First-principles data

| Crystal | Space group | Case | Theory | Remark | Result |
|---|---|---|---|---|---|
| monoclinic zinc tungstate | - | -1.5% uniaxial strain along [100] | DFT (LDA) | - | strain-induced change in total energy 1.132 meV/atom; uniaxial stress (tension positive) -2.316 GPa |
| trigonal Cu4InGa3O8 | P-3m1 | +2% biaxial strain in the (10-10) plane | SevenNet-l3i5 (machine-learned potential) | - | strain-induced change in total energy 9.103 meV/atom; average of the two in-plane principal stresses (tension taken as positive) 5.891 GPa |
| trigonal Sn5SiGe6 | P3m1 | -2% biaxial strain in the (11-20) plane | SevenNet-0+D3(BJ) (machine-learned potential) | - | strain-induced change in total energy 3.909 meV/atom; average of the two in-plane principal stresses (tension taken as positive) -1.128 GPa |
| monoclinic Ge2SiC | Cm | +1.5% uniaxial strain along [001] | PET-MAD-S 1.6 (machine-learned potential) | - | strain-induced change in total energy 2.232 meV/atom; uniaxial stress (tension positive) 2.901 GPa |
| orthorhombic MnFePdNi5 | Amm2 | -1.5% biaxial strain in the (001) plane | PET-OMat-S (machine-learned potential) | - | strain-induced change in total energy 3.976 meV/atom; average of the two in-plane principal stresses (tension taken as positive) -3.717 GPa |
| rhombohedral LaYGa2O6 | R32 | +2% uniaxial strain along [0001] | DFT-PBEsol | - | strain-induced change in total energy 3.245 meV/atom; uniaxial stress (tension positive) 4.767 GPa |
| orthorhombic Sr3Ca3Au2ZnHg | Amm2 | -1.2% biaxial strain in the (001) plane | DFT-PBEsol | - | strain-induced change in total energy 1.639 meV/atom; average of the two in-plane principal stresses (tension taken as positive) -0.712 GPa |
| hexagonal lithium peroxide | P6_3/mmc | -0.8% uniaxial strain along [11-20] | DFT-PBE | - | strain-induced change in total energy 0.317 meV/atom; uniaxial stress (tension positive) -1.159 GPa |
| CaH2O2 | P-3m1 | +4.5% biaxial strain in the (0001) plane, other dimensions held | PBE+D3(BJ) | - | strain-induced change in total energy 15.96 meV/atom; average of the two in-plane principal stresses (tension taken as positive) 5.375 GPa |
| orthorhombic ScCoSi | Pnma | -2.25% uniaxial strain along [100], other dimensions held | MACE-MPA-0 (machine-learned potential) | - | strain-induced change in total energy 5.515 meV/atom; uniaxial stress (tension positive) -5.488 GPa |
| orthorhombic CoCu | Pmm2 | -0.75% biaxial strain in the (001) plane | PET-OMat-S (machine-learned potential) | - | strain-induced change in total energy 1.231 meV/atom; average of the two in-plane principal stresses (tension taken as positive) -2.333 GPa |
| monoclinic ordered Hf0.5Ti0.5O2 | C2/m | +3% uniaxial strain along [010] | DFT-PBEsol | - | strain-induced change in total energy 8.256 meV/atom; uniaxial stress (tension positive) 7.115 GPa |
| hexagonal BaHfSi3O9 | P-6c2 | +1.6% biaxial strain in the (0001) plane | DFT-PBEsol | - | strain-induced change in total energy 3.437 meV/atom; average of the two in-plane principal stresses (tension taken as positive) 2.642 GPa |
| FeB-type titanium monosilicide | - | -3% uniaxial strain along [100], other dimensions held | MACE-MPA-0 (machine-learned potential) | - | strain-induced change in total energy 9.026 meV/atom; uniaxial stress (tension positive) -6.779 GPa |
| monoclinic Sn3GeSi2N8 | C2 | +1.6% uniaxial strain along [010] | PET-OMAD-S (machine-learned potential) | - | strain-induced change in total energy 1.222 meV/atom; uniaxial stress (tension positive) 1.902 GPa |
| 10H-zinc sulfide | - | +1.2% uniaxial strain along [0001] | SevenNet-0 (machine-learned potential) | - | strain-induced change in total energy 0.948 meV/atom; uniaxial stress (tension positive) 1.254 GPa |
| rhombohedral InAlO3 | R3 | +0.75% biaxial strain in the (0001) plane | DFT (LDA) | - | strain-induced change in total energy 1.735 meV/atom; average of the two in-plane principal stresses (tension taken as positive) 3.430 GPa |
| tetragonal CoNi | P4/mmm | +0.75% biaxial strain in the (001) plane | EAM (force field) | - | strain-induced change in total energy 1.132 meV/atom; average of the two in-plane principal stresses (tension taken as positive) 2.108 GPa |
| Ti2CN | Pmm2 | +1.2% biaxial strain in the (100) plane | PET-OMat-S (machine-learned potential) | - | strain-induced change in total energy 4.284 meV/atom; average of the two in-plane principal stresses (tension taken as positive) 5.180 GPa |
| monoclinic Sn2GeSiO8 | P2/m | +2.25% biaxial strain in the (001) plane, other dimensions held | rigid-ion Morse (force field) | - | strain-induced change in total energy 18.07 meV/atom; average of the two in-plane principal stresses (tension taken as positive) 11.79 GPa |
| trigonal NbSn2S3Se3 | P3m1 | -4.5% biaxial strain in the (0001) plane | r2SCAN+rVV10 | doubtful: it includes the strain energy of another functional's geometry | strain-induced change in total energy 66.29 meV/atom |
| OsRuAl4 | C2/m | +2.4% shear strain between [010] and [100] | PET-MAD-S 1.6 (machine-learned potential) | - | strain-induced change in total energy 3.871 meV/atom; shear stress component 3.819 GPa |
| hexagonal In2GaAlO6 | P-6m2 | -1% biaxial strain in the (11-20) plane | DFT (LDA) | - | strain-induced change in total energy 2.048 meV/atom; average of the two in-plane principal stresses (tension taken as positive) -2.945 GPa |
| tetragonal Hf4CN | I-4m2 | -2.25% biaxial strain in the (001) plane | PET-OMat-S (machine-learned potential) | - | strain-induced change in total energy 22.06 meV/atom; average of the two in-plane principal stresses (tension taken as positive) -10.17 GPa |
| rhombohedral ordered Cd0.8Zn0.2O | R-3m | +1.6% biaxial strain in the (0001) plane, other dimensions held | PET-OMAD-S (machine-learned potential) | - | strain-induced change in total energy 6.016 meV/atom; average of the two in-plane principal stresses (tension taken as positive) 4.737 GPa |
| paraelectric strontium bismuth tantalate | I4/mmm | -3% biaxial strain in the (001) plane, other dimensions held | PET-OMAD-S (machine-learned potential) | - | strain-induced change in total energy 33.79 meV/atom; average of the two in-plane principal stresses (tension taken as positive) -14.46 GPa |
| monoclinic Ti2Si2N4SO | Cm | -1.5% biaxial strain in the (001) plane, other dimensions held | DFT-PBE | - | strain-induced change in total energy 6.180 meV/atom; average of the two in-plane principal stresses (tension taken as positive) -4.752 GPa |
| orthorhombic Si2GeO6 | C222 | +1.6% uniaxial strain along [100] | PET-OMat-S+D3(BJ) (machine-learned potential) | - | strain-induced change in total energy 1.373 meV/atom; uniaxial stress (tension positive) 1.889 GPa |
| Sr2SnS4 | Ama2 | +2% uniaxial strain along [100] | PET-OMAD-S (machine-learned potential) | - | strain-induced change in total energy 1.110 meV/atom; uniaxial stress (tension positive) 0.683 GPa |
| VW3Ge2Si6 | Cm | +1% biaxial strain in the (100) plane | PET-OMat-S (machine-learned potential) | - | strain-induced change in total energy 3.548 meV/atom; average of the two in-plane principal stresses (tension taken as positive) 4.008 GPa |
| cubic Pb2TiSnO6 | Fm-3m | +1% uniaxial strain along [110] | BLYP | - | strain-induced change in total energy 0.369 meV/atom; uniaxial stress (tension positive) 1.026 GPa |
| monoclinic ZrNbMo2N4 | P2/m | +1.5% biaxial strain in the (001) plane | PET-OMat-S (machine-learned potential) | - | strain-induced change in total energy 7.362 meV/atom; average of the two in-plane principal stresses (tension taken as positive) 6.946 GPa |